Calculated properties

- MgLaNi2As2 [P-3m1, #164]: HSE06 compression modulus 110 GPa